Computed values

r2SCAN run on Ti3MgLa2Ba2O12(01-18) surface (space group R-3) finished: E_surf = 1.13 J/m2
r2SCAN run on YbTe (space group P63/mmc) finished: heat of formation = -1.78 eV/atom
r2SCAN run on Ni2RhIr2 intermetallic (space group Cmcm), (001) surface plane finished: E_surf = 2.16 J/m2
r2SCAN+rVV10 run on Ag5(PO4)Se (space group P4/nmm) finished: shear elastic modulus = 23 GPa, Young's modulus E = 64 GPa
r2SCAN, for the best-conducting or the mean polarisation run on Li2BaTb3ScTe6 (space group R3m) (remark: above a zero of ε1 at 1.76 eV that is too damped to count) finished: Epl of the lowest plasmon mode (best-conducting or average polarization) = 14.08 eV
r2SCAN run on Mg2AlF7 (magnesium aluminum fluoride) (space group C2/m) finished: magnetization M = 0.00 μB per atom
r2SCAN run on Mg3CuGa4 intermetallic (space group P4/mmm) finished: magnetization M = 0.00 μB per atom
r2SCAN run on BaPd (space group Cmcm) finished: magnetization M = 0.00 μB per atom
the Bethe-Salpeter equation (on r2SCAN's bands) run on Ca2Ti3O8 (calcium titanium oxide) (space group Cmmm), gap: G0W0 finished: lowest singlet exciton binding energy from the Bethe–Salpeter equation = 0.420 eV, energy of the first non-dark singlet exciton relative to the lowest singlet = 180 meV, exciton singlet–triplet splitting = 5.2 meV
r2SCAN run on scheelite-type TcRbO4(114) surface finished: E_surf = 0.20 J/m2
r2SCAN+rVV10 run on NaSnBr3 (sodium tin bromide) (space group R3c) finished: theoretical band gap Eg = 2.68 eV
PBEsol run on ZnZr2WO8 (zinc zirconium tungsten oxide) (space group I-42m), (001) surface plane finished: E_surf = 0.46 J/m2
Meep, on r2SCAN run on Nb8V2Tc4O7 (niobium vanadium technetium oxide) (space group P4/mmm) finished: ER of the wire-grid polarizer (WGP) at 365 nm = 35.9 dB, wire-grid polarizer transmittance at 365 nm = 64 %
r2SCAN run on Hf5TaC6 (space group C2/m) finished: twice the first moment of the Eliashberg function α²F(ω) in r2SCAN = 838 meV², logarithmic average phonon frequency ω_log = 35.3 meV
r2SCAN with the gap of HSE06, with independent particles run on CdTiN2 (cadmium titanium nitride) (space group Pna21) finished: film extinction coefficient at 248 nm = 1.54, film n at 248 nm = 2.97
r2SCANh run on Ca4MgS5 (calcium magnesium sulfide) (space group I4/mmm) finished: theoretical band gap Eg = 3.39 eV
r2SCAN run on Ca2Mg2Cu6Zn9 intermetallic (space group R-3m), (10-10) surface plane finished: work function = 3.88 eV
r2SCAN run on ZrTa4N6 (zirconium tantalum nitride) (space group P6322) finished: shear elastic modulus = 194 GPa, Young's modulus E = 477 GPa
HSE06, intrinsic part, bands filled at 300 K run on PtTl2 (space group Fm-3m) finished: spin Hall conductivity (HSE06) = 616 ħ/e S/cm, σSH (HSE06, spin ∥ spin current) = 0 ħ/e S/cm
r2SCAN+rVV10 run on NbTe3Br (space group C2/c) finished: shear elastic modulus = 10 GPa, Young's modulus E = 25 GPa
r2SCAN run on TlCoTe2 (thallium cobalt telluride) (space group P-3m1), (0001) surface plane finished: E_surf = 0.21 J/m2
r2SCANh run on LiAlTiO4 (space group P212121) finished: static k value = 12.3
r2SCAN+U run on Cu2TaNb3O11 (space group C2/c) finished: shear elastic modulus = 56.9 GPa, Young's modulus E = 154 GPa
r2SCAN run on LiCa2Mg3 (space group P63/mmc) finished: magnetization M = 0.00 μB per atom
HSE06 run on CaEuB12O8N8 (space group C2) (remark: the magnetic order is undecided) finished: maximum local magnetic moment = 6.81 μB, saturation magnetization = 0.26 T, energy by which FM order is favored over the best competing order = 0.0 meV per magnetic atom
r2SCAN+U run on RbNaMo2O4 (rubidium sodium molybdenum oxide) (space group P63/mmc) finished: shear elastic modulus = 59 GPa, Young's modulus E = 150 GPa
r2SCAN run on HfSnO4 (hafnium tin oxide) (space group P21212) finished: ρ = 8.29 g/cm3, energy relative to the most stable decomposition products = 37 meV per atom, cohesive energy = 6.30 eV/atom
r2SCAN+rVV10 run on In2ZrSe3 (indium zirconium selenide) (space group P21/m) finished: theoretical band gap Eg = 0.22 eV
r2SCAN+U run on BiRuO4 (bismuth ruthenium oxide) (space group P21/c) finished: maximum local magnetic moment = 1.42 μB, saturation magnetization = 0.00 T, energy by which FM order is favored over the best competing order = -115 meV per magnetic atom
HSE06 run on Ba3Be4Si4B4O21 (space group P21) finished: theoretical direct gap Eg^dir = 8.03 eV
r2SCAN+U, harmonic run on UWO6 (uranium tungsten oxide) (space group R-3) finished: lowest ω_opt(Γ) (r2SCAN+U, < 0 if imaginary) = 97 1/cm, max. phonon frequency at q = 0 (r2SCAN+U, without NAC) = 956 1/cm, lowest phonon frequency at cell-doubling wave vectors (r2SCAN+U, negative if imaginary) = -237 1/cm, largest imaginary phonon frequency (r2SCAN+U, reported as negative, 0 if none) = -237 1/cm, maximum phonon frequency ω_max calculated with r²SCAN+U = 956 1/cm
r2SCAN+rVV10 run on YGe3 (yttrium germanide) (space group Cmcm), (131) surface plane finished: E_surf = 1.10 J/m2